Calculated properties

With DD-PBE0 on HSE06 geometries, we obtain for the hafnium-hydrogen pair (Hf_Al–H_i) in sapphire (alumina) (charge -1, spin 1/2, about C1 symmetry, nucleus: Al with 6 O at 1.84 to 2.00 Å, 3.45 Å from the atom with the most spin) (remark: the isotropic part lacks core polarization) an isotropic hyperfine parameter a for ²⁷Al of 12.4 MHz and a ²⁷Al anisotropic hyperfine constant b (A∥ = a + 2b) of 0.69 MHz.
Calculations on Zn on Al's site next to a vacancy of N in wurtzite AlN (space group P63mc) (charge +1, spin 1/2, about Cs symmetry, nucleus: Al with 3 N at 1.82 to 1.83 Å, 3.53 Å from the atom with the most spin) with PBEsol on HSE06 geometries (remark: the isotropic part lacks core polarization) yield an isotropic hyperfine parameter a for ²⁷Al of 6.83 MHz and a ²⁷Al anisotropic hyperfine constant b (A∥ = a + 2b) of 5.41 MHz.